Computed values

When the reaction Ge2H6 → Ge2H5* + H* (with the H going to the surface's O) on amorphous HfO₂ with 6.7 OH/nm² (1.19 nm² cell) is calculated with ωB97M-V//r²SCAN+rVV10 (remark: not checked against measurements; one patch of a glass that a learned potential made; other bonds change too), the reaction energy (from the separated reactants to the adsorbed products, with the surface annealed) is -0.28 eV. We ran transition-state theory on r²SCAN+rVV10 on the reaction [C6H6N]* + SiH(NMe2)3 → NMe2* + [C6H6N]SiH(NMe2)2 (SiH(NMe2)3 = tris(dimethylamino)silane) at a full inhibitor layer of aniline (bound by aniline → C6H6N* + ½ H2; 5.4 per nm²) on bare (111) face of copper (1.48 nm² cell, gas at 10 Pa) (remark: not checked against measurements; a higher saddle may lie on the way; a surface atom is drawn up, over an unknown barrier; an inhibitor lifts off the surface, over an unknown barrier; from a constrained structure, not a true saddle; with estimated vibrations) and found that its Arrhenius activation energy of the reaction from the adsorbed state (250 °C) is 2.32 eV, its log10 of the prefactor of the reaction from the adsorbed state in s⁻¹ (250 °C) is 12.1, its log10 of the rate constant of the reaction from the adsorbed state in s⁻¹ (250 °C) is -10.3, its log10 of the reverse rate constant in s⁻¹ (250 °C) is 7.9 and its log10 of the reaction probability per collision (250 °C) is -25.4. We ran r²SCAN+rVV10 on the reaction 2 PC8H18O3* → P2C16H34O5* + H2O* at a full inhibitor layer of octylphosphonic acid (bound by OctPO3H2 → PC8H18O3* + ½ H2; 5.7 per nm²) on bare (0001) face of ruthenium (1.57 nm² cell) (remark: this method missed its lab check on layers' densities and losses; the reference surface relaxed to a lower form) and found that its activation barrier is 1.99 eV. We ran transition-state theory on optB88-vdW//r²SCAN+rVV10 on H2O adsorbed on a full inhibitor layer of aniline (bound by aniline → C6H6N* + ½ H2; 2.7 per nm²) on bare (110) face of tungsten (1.48 nm² cell, gas at 10 Pa) (remark: r2SCAN+rVV10 missed its lab check on layers' densities and losses) and found that its log10 of the equilibrium fractional coverage by the intact molecule, ignoring reactions (250 °C) is -7.9. We ran r²SCAN+rVV10 on bis(N,N'-diisopropylacetamidinato)cobalt adsorbed on a full inhibitor layer of (dimethylamino)trimethylsilane (bound by SiMe3(NMe2) + H* → SiC3H9* + C2H7N; 2.8 per nm²), less one molecule per cell, on amorphous SiO₂ with 4.1 OH/nm² (1.45 nm² cell) (remark: not checked against measurements; one patch of a glass that a learned potential made; the slab has a lower form) and found that its molecular adsorption energy (negative if bound) is -0.82 eV. We ran HSE06-D3(BJ)//r²SCAN+rVV10 on the reaction Cl* + Hf(MeCp)2Me(OMe) → Me* + Hf(MeCp)2Cl(OMe) (Hf(MeCp)2Me(OMe) = methoxo(methyl)bis(methylcyclopentadienyl)hafnium) on silicon (100) surface, 2×1 dimer reconstruction, with one chlorine atom on each dimer atom (1.18 nm² cell) (remark: not checked against measurements) and found that its reaction energy (from the separated reactants to the adsorbed products) is -1.89 eV, its reaction energy (from the separated reactants to the separated products) is -1.30 eV and its desorption energy of the gaseous product is 0.59 eV. When tricarbonyl(trimethylenemethane)ruthenium adsorbed on a full inhibitor layer of (dimethylamino)dimethyl(octyl)silane (bound by SiMe2(nOct)(NMe2) → SiC12H28N* + ½ H2; 1.1 per nm²) on clean TiN(100) (1.78 nm² cell) is calculated with transition-state theory on r²SCAN+rVV10 (remark: not checked against measurements; with estimated vibrations), the log10 of the rate constant of molecular desorption in s⁻¹ (150 °C) is 12.0. When tricarbonyl(trimethylenemethane)ruthenium adsorbed on a full inhibitor layer of aniline (bound by aniline → C6H6N* + H*; 2.7 per nm²) on bare a-Al₂O₃ (1.11 nm² cell) is calculated with transition-state theory on HSE06-D3(BJ)//r²SCAN+rVV10 (remark: not checked against measurements; one patch of a glass that a learned potential made; with estimated vibrations), the Arrhenius activation energy of molecular desorption (250 °C) is 0.97 eV, the log10 of the rate constant of molecular desorption in s⁻¹ (150 °C) is 6.0, the log10 of the rate constant of molecular desorption in s⁻¹ (250 °C) is 8.3 and the log10 of the rate constant of molecular desorption in s⁻¹ (350 °C) is 9.7. We ran optB88-vdW//r²SCAN+rVV10 on the reaction MoF6 → MoF5* + F* at a full inhibitor layer of butanethiol (bound by BuSH → C4H9S* + ½ H2; 5.9 per nm²) on bare Mo(110) (1.54 nm² cell) (remark: not checked against measurements; the inhibitors move aside, over an unknown barrier; the top may be a constrained point on the way into the layer) and found that its transition-state energy (relative to the separated reactants) is 0.21 eV and its shift of the transition-state energy by the inhibitor (inhibited less uninhibited surface, each at its best site) is 2.96 eV. We ran optB88-vdW//r²SCAN+rVV10 on bis(cyclopentadienyl)dihydridomolybdenum adsorbed on a full inhibitor layer of acetic acid (bound by AcOH + NH2* → C2H3O2* + NH3; 4.3 per nm²), less one molecule per cell, on a-Si₃N₄ with an areal density of 4.3 per nm² for NH₂ and 4.3 per nm² for NH (1.16 nm² cell) (remark: not checked against measurements; one patch of a glass that a learned potential made; the slab has a lower form) and found that its molecular adsorption energy (negative if bound) is -1.04 eV. We ran optB88-vdW//r²SCAN+rVV10 on the reaction O-[C5H13O2Si]* + MoCl5 → O-MoCl4* + [C5H13O2Si]Cl at a full inhibitor layer of trimethoxy(propyl)silane (bound by Si(nPr)(OMe)3 + H* → SiC5H13O2* + CH4O; 2.0 per nm²), less one molecule per cell, on amorphous WO₃ with 4.1 OH/nm² (model of the native oxide on W) (1.46 nm² cell) (remark: not checked against measurements; an unconfirmed saddle; one patch of a glass that a learned potential made) and found that its transition-state energy (relative to the separated reactants) is 0.36 eV and its activation barrier (from the adsorbed state) is 1.47 eV. When bis(ethylcyclopentadienyl)ruthenium adsorbed on bare Ir(111) (1.02 nm² cell, gas at 10 Pa) is calculated with transition-state theory on rev-vdW-DF2//r²SCAN+rVV10 (remark: this method missed its lab check on desorption; crowded by its periodic images; the adsorbed molecule has a nearly broken bond), the log10 of the equilibrium fractional coverage by the intact molecule, ignoring reactions (250 °C) is 0.0. We ran transition-state theory on ωB97M-V//r²SCAN+rVV10 on the reaction MoOF3* + H2 → MoHF3(OH)* on N-MoOF₃* on AlN(0001) (surface Al terminated by 75% NH₂ and 25% NH₃), formed by reaction of MoOF₄ with N-H* and elimination of HF (1.00 nm² cell, gas at 10 Pa) (remark: not checked against measurements; the adsorbed and transition states count from slightly different forms of the surface; the polar slab has an unscreened field; the precursor's own reaction is doubtful; the product can fall back, so it assumes a further step that takes 1 s; the reference surface relaxed to a lower form; with estimated vibrations) and found that its log10 of the net rate per site in s⁻¹, ignoring competing reactions (150 °C) is -20.8, its log10 of the net rate per site in s⁻¹, ignoring competing reactions (250 °C) is -18.6, its log10 of the net rate per site in s⁻¹, ignoring competing reactions (350 °C) is -17.5 and its log10 of the net rate per site in s⁻¹, ignoring competing reactions (450 °C) is -16.8.